Simulation summary

| compound | space group | system | theory | remark | result |
|---|---|---|---|---|---|
| MoTa5N6 | P-6, no. 174 | neutral nitrogen vacancy (V_N), 36-atom cell, chemical potentials of the pure elements | DFT (PBEsol) | - | formation energy E_f 2.57 eV |
| RuOsP4 | P2/m, no. 10 | - | DD-RSH-CAM | - | calculated largest gap near EF 1.050 eV; calculated energy gap between occupied and unoccupied states 1.050 eV |
| CdHg2Zn3Te6 | Cm | - | hybrid DFT (HSE06) | - | calculated largest gap near EF 1.167 eV; calculated energy gap between occupied and unoccupied states 1.167 eV |
| Co3CuAl2 | P3m1 | - | DFT (PBEsol) | - | lowest ω_opt(Γ) (< 0 if imaginary) 72.22 1/cm |
| CrSbS3 | Pnma, no. 62 | (0 0 1) surface, slab thickness = 18.8 Å | DFT (LDA) | - | maximum spin magnetic moment on a single atom 3.272 μB |
| Nb2MoZn | P4/mmm | (110) surface, 11.5 Å film | optB86b-vdW | doubtful: it includes the strain energy of another functional's geometry | specific surface energy 2.43 J/m² |
| Heusler InAu2Zr | - | zinc-for-gold substitution (Zn_Au), sublattice concentration 1/16 | DFT (PBEsol) | - | DOS within ~0.4 eV of EF 0.398 states/eV per atom |
| Tl2ZnMgCs2F8 | Amm2, no. 38 | - | GAM | - | directional harmonic mean hole mass ⟨1/mh*⟩⁻¹ 1.568 mₑ; enthalpy of mixing ΔH_mix from the I4mm end members CsMgTlF4 and CsZnTlF4 0.232 meV per atom |
| BaSrCdPBi | Cmc2_1, no. 36 | (1 0 0) surface, slab thickness = 9.2 Å | r²SCAN+SOC | doubtful: it includes the strain energy of another functional's geometry | specific surface energy 0.66 J/m² |
| Ir3Nb2Mg | P4/mmm, no. 123 | (1 1 0) surface, slab thickness = 8.3 Å | mBEEF | doubtful: it includes the strain energy of another functional's geometry | specific surface energy 2.39 J/m² |
| ZrAu2K2Te4 | C222, no. 21 | - | SCAN+rVV10 | - | average electron effective mass 0.26 mₑ |
| Ag2SbS3 | Imm2, no. 44 | - | DFT (PBEsol) | doubtful: the cell's symmetry or starting geometry may have kept it from a lower structure | DOS within ~0.2 eV of EF 0.257 states/eV per atom |
| Pd2ZrP2 | P-3m1, no. 164 | - | vdW-DF2 | - | DOS within ~0.4 eV of EF 0.566 states/eV per atom |
| Ni2PtSi3 | R3m, no. 160 | neutral silicon vacancy (V_Si) (site 1 of 3), supercell of 24 atoms | DFT (PBEsol) | - | DOS within ~0.4 eV of EF 0.414 states/eV per atom |
| Nb2Mn3Ge | R-3m | neutral Mn vacancy, 24-atom cell | HSEsol | - | DOS within ~0.4 eV of EF 0.703 states/eV per atom; near-EF spin polarization 6.45 %; maximum spin magnetic moment on a single atom 3.720 μB |
| Mo2WZrS8 | P-6m2, no. 187 | chromium-for-molybdenum substitution (Cr_Mo), sublattice concentration 1/6 | rVV10 | - | DOS within ~0.4 eV of EF 0.165 states/eV per atom |